First-principles data

We ran HSE06 on Sc$_2$TeSe$_2$ (Immm, orthorhombic) and found that its energy of formation is -1.74 eV per atom.
When the point defect O$_{\mathrm{i}}$ in Ba$_2$Nb$_5$O$_9$ (P4/mmm, tetragonal) is calculated with r2SCAN, the binding energy of one added O atom is 1.60 eV, the volume that one added O atom takes up is 9.9 Å³ and the change of the cell's net moment with one O atom added is 0.00 μB.
When Y5SnTe4 (I4/m) is calculated with r2SCAN, the density is 6.02 g/cm³, the energy above competing phases is 4 meV/atom, the cohesive energy is 4.76 eV/atom and the states at Fermi level is 0.45 per eV per atom.
We ran r2SCAN on LaN$_2$ (C2/c, monoclinic) and found that its bulk modulus is 107 GPa.
We ran r2SCAN on Ba3RhZn3 (C2/m) and found that its shear modulus is 11 GPa and its Young's modulus is 28 GPa.
We ran r2SCANh on LaBi$_{16}$Sc$_{15}$O$_{48}$ (R3, rhombohedral) and found that its energy of formation is -2.52 eV per atom.
We ran PBEsol on the (111) surface of Sc2OsIr (Fm-3m) and found that its surface energy is 2.41 J/m².
We ran r2SCAN on TlLaTe4 (P4/nbm) and found that its energy of the cheapest swap of two unlike atoms is 1.06 eV.
When BaCu (P6$_3$/mmc, hexagonal) is calculated with optB86b-vdW, the density is 4.88 g/cm³, the energy above competing phases is -38 meV/atom and the states at Fermi level is 0.54 per eV per atom.
We ran r2SCAN on the point defect C$_{\mathrm{i}}$ in Ba$_2$CaO$_3$ (P$\bar{3}$m1, trigonal) and found that its binding energy of one added C atom is -3.78 eV, its volume that one added C atom takes up is 26.6 Å³ and its change of the cell's net moment with one C atom added is 2 μB.
We ran r2SCAN on MnZnGe (P4/nmm, tetragonal) and found that its mean energy of a set of vacancies is 1.08 eV.
When Li$_2$Rh$_2$C (P4/mmm, tetragonal) is calculated with r2SCAN+rVV10, the shear modulus is 62 GPa and the Young's modulus is 159 GPa.